DFT results

DFT-HSE06 run on orthorhombic CuSi2P3 [No. 36] finished: theoretical least direct gap = 1.67 eV
DFT-HSE06 run on orthorhombic LiNbSeS [No. 62] finished: theoretical band gap = 1.07 eV
DFT-r2SCAN run on InAl2N3 [Cmc21], (010) surface finished: ionization energy = 5.54 eV
DFT-r2SCAN run on Sr2MnTaO6 [I4/m] finished: shear modulus = 82 GPa, Young's modulus = 211 GPa
r²SCAN+U run on monoclinic NaBiV2O8 [No. 12] finished: volume = 14.7 Å³ per atom
r²SCAN+rVV10 run on orthorhombic lithium gallium telluride [No. 33] finished: shear modulus = 14 GPa, Young's modulus = 37 GPa
r²SCAN+rVV10 run on hexagonal InGaTeSe [No. 186] finished: bulk modulus = 27 GPa
DFT-r2SCAN run on orthorhombic Tm3Pd3Ga8 [No. 71], (001) surface plane finished: surface energy = 1.31 J/m²
DFT-r2SCAN run on orthorhombic Ni3GaSi5 [No. 44] finished: density = 5.42 g/cm³, energy above competing phases = -11 meV/atom, cohesive energy = 4.84 eV/atom, states at Fermi level = 0.16 per eV per atom
DFT-r2SCAN run on Cu3Au-type Pt3Ge finished: bulk modulus = 229 GPa
DFT-r2SCAN run on NaPd4 [I4/m] finished: shear modulus = 42 GPa, Young's modulus = 114 GPa
DFT-r2SCAN run on hexagonal Mo2GaN [No. 194], neutral Ga vacancy defect (VGa) finished: change of the net moment by a vacancy = 0.00 μB
revTPSS run on monoclinic Ti6N7 [No. 8] finished: formation energy = -1.66 eV per atom
DFT-r2SCAN run on monoclinic NiPt3Si4 [No. 11] finished: formation energy = -0.63 eV per atom
r²SCAN+rVV10 run on monoclinic Ag16Cd7TcSi8Te8Se24 [No. 8] finished: density = 5.67 g/cm³, energy above competing phases = 99 meV/atom, cohesive energy = 3.27 eV/atom, states at Fermi level = 0.00 per eV per atom
the RPA on formation and cohesion (on r²SCAN's orbitals) run on MAX-phase Cr2GaN finished: formation energy by the RPA = -0.37 eV per atom, cohesive energy by the RPA = 4.06 eV per atom
DFT-r2SCAN run on Na2CuP [Cmcm] finished: electronic permittivity by r2SCAN = 8.77
DFT-r2SCAN run on tetragonal Sc2Co6B [No. 139] finished: magnetic moment = 0.00 μB per atom
DFT-r2SCAN run on rhombohedral Mn4MoN5 [No. 160] finished: bulk modulus = 222 GPa
DFT-r2SCAN run on cubic Ni3Zn [No. 221], (111) surface plane finished: surface energy = 1.84 J/m²
DFT-r2SCAN run on rhombohedral scandium molybdate [No. 167] finished: formation energy = -2.67 eV per atom
DFT-r2SCAN run on monoclinic RbNa9Pt14Cu5Au [No. 12] finished: volume = 17.4 Å³ per atom
DFT-r2SCAN run on rhombohedral Ca4Al2As2Se3 [No. 166] finished: density = 3.67 g/cm³, energy above competing phases = 29 meV/atom, cohesive energy = 4.25 eV/atom
r²SCAN+rVV10 run on triclinic Ba19Se21 [No. 2] finished: magnetic moment = 0.00 μB per atom
r²SCAN+rVV10 run on orthorhombic LiB6C [No. 38] finished: density = 2.30 g/cm³, energy above competing phases = 79 meV/atom, cohesive energy = 6.09 eV/atom
r²SCAN+rVV10 run on tetragonal Mg2HgZn2Se5 [No. 119] finished: volume = 25.1 Å³ per atom
SCAN run on tetragonal Pa2N3F [No. 132] finished: volume = 13.5 Å³ per atom
r²SCAN+rVV10 run on tetragonal K4MgSi2Se2 [No. 111], (001) surface plane (remark: from the mean of two faces 0.3 eV apart) finished: semilocal ionisation energy = 1.55 eV, semilocal electron affinity = 0.58 eV
DFT-HSE06 run on monoclinic Zr2N2Po [No. 15] finished: theoretical least direct gap = 1.02 eV, theoretical band gap with spin-orbit coupling = 0.55 eV
r²SCANh run on Cs8MnSn8I7O48 [P312] (remark: the magnetic order is undecided) finished: largest atomic moment = 2.52 μB, magnetisation = 0.00 T
DFT-HSE06 run on orthorhombic LiMg6InTe8 [No. 44] finished: theoretical band gap = 1.71 eV
DFT-HSE06 run on tetragonal RbGa2TiSbO8 [No. 84] finished: theoretical band gap = 4.03 eV